DFT results

| formula | space group | case | theory | result |
|---|---|---|---|---|
| Fe₂₆Pt₃ | R3̄m, no. 166 | - | DFT-r2SCAN | E_surf for the lowest-energy termination of the most easily formed face 2.27 J/m2; work function of the most stable termination of the lowest-energy surface 4.05 eV; proportion of platinum on the lowest-energy crystal face as viewed from above 30 % |
| Zr3Be5Si | P-6m2 | element: Si | DFT-r2SCAN | E_surf for the lowest-energy termination of the most easily formed face 1.87 J/m2; work function of the most stable termination of the lowest-energy surface 3.18 eV; proportion of silicon on the lowest-energy crystal face as viewed from above 0.00 % |